orthorhombic InMnF3 (space group No. 40), (100)-oriented surface, thickness t = 4.1 Å | DFT-r2SCAN (remark: not the ground state) | ionisation energy: 5.74 eV
rhombohedral MgSc2MnO6 (space group No. 148), (11-20)-oriented surface, thickness t = 10.5 Å | DFT-PBEsol | ionisation energy: 5.40 eV
orthorhombic MgCdZnS3 (space group No. 44), (100)-oriented surface, thickness t = 7.9 Å | LDA+U | ionisation energy: 6.32 eV
GaSF, freestanding sheet | HISS (remark: doubtful) | ionisation energy: 8.26 eV
LaAt3, At-site Br (2-fold site) in a sheet, substituted fraction x = 1/24 | DFT (LDA) | ionisation energy: 5.84 eV
monoclinic KNaZnO2 (space group No. 15), (110)-oriented surface, thickness t = 9.7 Å | DFT-HSE06 | ionisation energy: 3.71 eV
tetragonal americium oxychloride (space group No. 129), (101)-oriented surface, thickness t = 13.6 Å | DFT-HSE06 | ionisation energy: 5.53 eV
potassium cuprate(III), (100)-oriented film, thickness ≈ 9 Å, Na substituted for the outermost K | DFT-HSE06 | ionisation energy: 5.88 eV